First-principles data

| Formula | Space group | Case | Functional | Remark | E_surf [J/m^2] |
|---|---|---|---|---|---|
| LaAu2Zn2(100) surface | I4/mmm | d_slab = 8.2 Å | r2SCAN+SOC | doubtful: it includes the strain energy of another functional's geometry | 1.1 |
| Ti8ZnSb2 | C2/m | (001) surface, 6.4 Å film | r²SCAN | - | 1.6 |
| Ta2NbMo8(001) surface | C2/m | d_slab = 20.5 Å | HSE | doubtful: it includes the strain energy of another functional's geometry | 3.6 |
| Sc3SnO(100) surface | P4/mbm | d_slab = 9.2 Å | HSE | doubtful: it includes the strain energy of another functional's geometry | 1.3 |
| SrRhNiSb2(100) surface | P4/nmm | d_slab = 4.5 Å | GGA-PBEsol | - | 0.9 |
| InGa2P2Sb(010) surface | Cm | d_slab = 4.1 Å | PBEsol+D3 | doubtful: it includes the strain energy of another functional's geometry | 0.7 |
| Ta2Pt4Ni3 | C2/m | (001) surface, 7.5 Å film | PET-OMat-S (machine-learned potential) | - | 2.2 |
| Ag2CuInSe4(100) surface | I-42m | d_slab = 10.7 Å | optB88-vdW | doubtful: it includes the strain energy of another functional's geometry | 0.4 |
| Nb5Mo4Ru(110) surface | P4/mmm | d_slab = 9.0 Å | HSE | doubtful: it includes the strain energy of another functional's geometry | 2.9 |
| FePtCu2(100) surface | I-4m2 | d_slab = 3.7 Å | EAM (force field) | - | 2.2 |
| Ta2V2C3(001) surface | C2/m | d_slab = 5.0 Å | r2SCAN+SOC | doubtful: it includes the strain energy of another functional's geometry | 2.4 |
| Y3CuZn2(101) surface | P4/mmm | d_slab = 13.2 Å | BEEF-vdW | doubtful: it includes the strain energy of another functional's geometry | 1.3 |
| YHOS(010) surface | P2_1/m | d_slab = 9.7 Å | r2SCAN+D3(BJ)-ATM | - | 0.9 |
| UVC2(100) surface | Pnma | d_slab = 5.5 Å | GGA-PBEsol | - | 3.4 |
| RhIn2(111) surface | Fm-3m | d_slab = 3.6 Å | HISS | doubtful: it includes the strain energy of another functional's geometry | 1.0 |
| LiCu2Si | Fm-3m | (110) surface, 6.0 Å film | HSE | doubtful: it includes the strain energy of another functional's geometry | 1.2 |